tetragonal WRu$_{2}$Ir (P4/mmm) by BEEF-vdW => density of states within about 0.2 eV of the Fermi energy 0.735 states/eV per atom, average Fermi velocity 4.698 10⁵ m/s, intraband plasma frequency ω$_{p}$ (isotropic average) 6.033 eV, ħω_p,ab 6.057 eV, free-carrier plasma energy in the c direction 5.985 eV, (ρλ)_avg over directions 7.644 10⁻¹⁶ Ω m²
hexagonal CaCuAs (P6$_{3}$/mmc) by PET-OMAD-S (machine-learned potential) => elastic constant C$_{44}$ 36.91 GPa, Voigt-Reuss-Hill Poisson ratio ν$_{VRH}$ 0.224, isotropic aggregate V$_{P}$ 4.983 km s⁻¹, polycrystalline shear wave velocity 2.972 km s⁻¹, Debye temperature from elastic constants 364.9 K
LaScO3 (P-6m2) by PET-OMat-S+D3(BJ) (machine-learned potential) => compression modulus 111 GPa
tetragonal SnSi$_{4}$C$_{5}$ (I-4m2) by PBEsol => CBM effective mass 0.29 mₑ
cubic NaAgSe (F-43m) by r²SCAN => hole eff. mass (directional harmonic avg.) 0.226 mₑ
WPd3 (P63/mmc) by LDA => atomic volume 14.3 Å^3/atom
rhombohedral CdCN$_{2}$ (cadmium cyanamide) (R-3m) by AM05 => atomic volume 8.7 Å^3/atom
cubic NaCuS (F-43m) by r²SCAN => CBM effective mass 0.14 mₑ